First-principles data

N2* on Al-terminated Ni2Al3(10-11) by RPBE//rev-vdW-DF2 (remark: the same calculation in rev-vdW-DF2 missed its lab check) → ΔE_ads (negative for stable adsorption) -0.41 eV, E_f (vs. NH3(g), H2(g)) 1.20 eV
Ti at the coincidence interface of Rh(111) with Ti(0001), 1 solute per 1.00 nm², 16:13 surface unit cell match, twist angle 13.9°, Ti strain 1.6% and 1.6% by RPBE (remark: the same calculation in r2SCAN missed its lab check; an idealized interface, with no sites tried inside the Ti; the conductor would break within itself first) → Rice-Wang strengthening energy per solute atom (positive = strengthening, negative = embrittling), solute remaining on the Ti surface 3.11 eV
fluorinated monoclinic HfO2(-111), with 18.3 F per nm², surface Hf atom (bonded to 4 O and 4 F; 2.4 Å below the adsorbate-free surface's top heavy atom; one of 3 alike) beside intact adsorbed Ta(NMe2)5, coverage 0.76 per nm² by r2SCAN on r2SCAN+rVV10 geometries (remark: the surface is metastable, as it has a lower form; a bond of the surface opens; less sure, as electrons probably drifted into a level that the hole pulls down) → final-state Bader charge of Hf, including the core-hole charge 2.86 e
subsurface O interstitial in Ru(10-11), least strongly bound atom of the O adlayer (10.6 nm⁻², 7 per cell), lowest-energy site at a depth of up to 2.15 Å, other adatoms remaining on the surface by rev-vdW-DF2 (remark: a host atom moved far off its site) → Δz of O from the topmost clean-surface atoms (positive outward) -0.63 angstrom, closest oxygen–ruthenium contact distance 1.98 angstrom, d(O–O) to the nearest other atom of the adlayer 2.53 angstrom, AIM atomic charge q_O -0.90 e